Calculated properties

According to optPBE-vdW, Zn5HgSe6 [C222] has an E_f of -0.61 eV/atom.

According to MS0, NbGeAs [P4/nmm] has an E_f of -0.52 eV/atom.

At the DFT (LDA) level, CdSbS2Br [C2/m] shows an E_f of -0.67 eV/atom.

At the DFT (r2SCAN) level, Hf2Co3Al [Cmmm] shows an E_f of -0.44 eV/atom.

According to DFT-PBEsol, ZnCd3Se4 [P-43m] has an E_f of -0.59 eV/atom.

At the DFT (r2SCAN) level, AgLi4Y [F-43m] shows an E_f of 0.03 eV/atom.

At the RPA@r2SCAN level, RhPt3 [Pmmm] shows an E_f of -0.03 eV/atom.

According to DFT (LDA), Ba2CN2BrI [Cm] (remark: doubtful: it includes the strain energy of another functional's geometry) has an E_f of -1.57 eV/atom.

According to r2SCAN+SOC, RuNb2TiN4 [Pmm2] has an E_f of -0.96 eV/atom.

At the LAK level, InAuHf [F-43m] shows an E_f of -0.41 eV/atom.

At the AM05 level, MoAs2 [P63/mmc] shows an E_f of -0.16 eV/atom.

According to SevenNet-l3i5 (machine-learned potential), PtPdRb4Se4 [C2/m] has an E_f of -0.90 eV/atom.